First-principles data

Calculations on gaseous SnCl3(OSiMe3)⁺ (doublet, cation of: trichloro(trimethylsiloxo)tin) with ωB97X-D3(BJ) yield a shortest central atom–ligand distance d(Sn–Cl) of 2.245 Å, a longest Sn–Cl distance from the central atom to a ligand of 2.274 Å, a Sn–O separation of 1.972 Å, a θ_min(Cl–Sn–Cl) of 112 °, a widest Cl–Sn–Cl angle of 116 ° and a smallest Cl–Sn–O bond angle of 103 °.

Calculations on gaseous SnCl4(OH2)⁺ (doublet, cation of: aquatetrachlorotin) with ωB97X-D3(BJ) yield a shortest central atom–ligand distance d(Sn–Cl) of 2.245 Å, a longest Sn–Cl distance from the central atom to a ligand of 2.462 Å, a Sn–O separation of 2.227 Å, a θ_min(Cl–Sn–Cl) of 67 °, a widest Cl–Sn–Cl angle of 124 ° and a smallest Cl–Sn–O bond angle of 88 °.